DFT results

*HCOOH → *COOH + *H on Rh(111) predosed with fluorine to 9.9 atoms nm⁻², slab area 1.01 × 10⁻¹⁴ cm² per cell
functional: optB88-vdW//rev-vdW-DF2
remark: the same calculation in rev-vdW-DF2 missed its lab check on clean surfaces' barriers; the barrier may be too high, as the path starts above the reactants' lowest state; any barrier to entering the layer is left out
transition-state energy relative to the gas-phase reactant: -0.32 eV

the reaction cyclo[CH2CH2CH2CH2CH2]* → cyclo[CH2CH2CH2CH2CH]* + H* on Al/Ru-terminated RuAl(110)
functional: RPBE//rev-vdW-DF2
transition-state energy relative to the gas-phase reactant: 1.07 eV

decomposition of SiHCl3* to SiCl3* + H* over silicon-terminated NbSi2(10-12) with preadsorbed bromine (6.5 atoms/nm²), slab area 1.53 × 10⁻¹⁴ cm² per cell
functional: r²SCAN+rVV10//rev-vdW-DF2
remark: the same calculation in rev-vdW-DF2 missed its lab check on clean surfaces' barriers; the barrier may be too high, as the path starts above the reactants' lowest state; the surface itself rearranges; the layer rearranges into a higher form than its reference, and a lower one may exist
transition-state energy relative to the gas-phase reactant: 1.08 eV

the reaction Ir(C2H4)2(Cp)* → Ir(cyclo[CCHCHCHCH])(C2H4)2* + H* on Ir(111) precovered with 5.6 NH per nm², 1.61 nm² cell
functional: r²SCAN+rVV10//rev-vdW-DF2
remark: the same calculation in rev-vdW-DF2 missed its lab check on clean surfaces' barriers; counts from the reactant's rearranged layer; the search may have missed a lower arrangement of the layer
transition-state energy relative to the gas-phase reactant: -0.61 eV

reaction NiCp(NO)* → Ni(cyclo[CCHCHCHCH])(NO)* + H* on Si-terminated NiSi2(111) precovered with 5.2 CH3 per nm², slab area 1.15 × 10⁻¹⁴ cm² per cell
functional: RPBE//rev-vdW-DF2
transition-state energy relative to the gas-phase reactant: 2.12 eV

*BH3 → *BH2 + *H on Mo(321) predosed with fluorine to 10.8 atoms nm⁻², slab area 1.11 × 10⁻¹⁴ cm² per cell
functional: RPBE//rev-vdW-DF2
remark: any barrier to entering the layer is left out
transition-state energy relative to the gas-phase reactant: -0.74 eV

reaction SiH3CH3* → CH3* + SiH3* on Ni/Si-terminated NiSi(111) precovered with 1.9 Me-amd per nm², 1.54 nm² cell, Me-amd: N,N'-dimethylacetamidinate
functional: RPBE//rev-vdW-DF2
remark: the barrier may be too high, as the path starts above the reactants' lowest state; the layer rearranges into a higher form than its reference, and a lower one may exist; the search may have missed a lower arrangement of the layer; only an estimate, as no saddle converged
transition-state energy relative to the gas-phase reactant: 1.90 eV

reaction Ru(dmbd)(CO)3* → Ru(dmbd)(CO)2* + CO* on Ru(10-15) precovered with 1.2 dmbd per nm², 1.69 nm² cell, dmbd: 2,3-dimethylbutadiene
functional: rev-vdW-DF2
remark: this method missed its lab check on clean surfaces' barriers; only an estimate, as no saddle converged
transition-state energy relative to the gas-phase reactant: -3.97 eV

reaction Al(CH3CH(CH2)CH3)2(Cp)* → Al(CH3CH(CH2)CH3)(Cp)* + CH3CH(CH2)CH3* on Al/Cu-terminated η2-CuAl(001) (axes b < c < a)
functional: optB88-vdW//rev-vdW-DF2
remark: the same calculation in rev-vdW-DF2 missed its lab check
transition-state energy relative to the gas-phase reactant: -1.75 eV

the reaction Ti(CH3)Cl3* → TiCl3* + CH3* on Si-terminated C54-TiSi2(111) precovered with 5.9 I per nm², 1.36 nm² cell
functional: RPBE//rev-vdW-DF2
remark: the layer has a lower arrangement that the search missed; any barrier to entering the layer is left out; only an estimate, as no saddle converged
transition-state energy relative to the gas-phase reactant: 1.25 eV

the reaction SiH3CH3* → SiH2CH3* + H* on Si-terminated TaSi2(10-12) precovered with 7.9 CH3 per nm², 1.53 nm² cell
functional: r²SCAN+rVV10//rev-vdW-DF2
remark: the same calculation in rev-vdW-DF2 missed its lab check on clean surfaces' barriers; the layer has a lower arrangement that the search missed; the surface itself rearranges; counts from the reactant's rearranged layer; the top may be too high, as its layer is in a higher form than the reactant's; only an estimate, as no saddle converged
transition-state energy relative to the gas-phase reactant: 0.05 eV
change in apparent activation energy relative to the clean surface, both measured from the gas phase: 0.89 eV

reaction AlH3(N(CH3)3)* → AlH2(N(CH3)3)* + H* on Al-terminated Al3Ti(110) precovered with 3.6 N(CH3)2 per nm², slab area 1.4 × 10⁻¹⁴ cm² per cell
functional: rev-vdW-DF2
remark: this method missed its lab check on clean surfaces' barriers; the layer rearranges into a higher form than its reference, and a lower one may exist; any barrier to entering the layer is left out
transition-state energy relative to the gas-phase reactant: -0.16 eV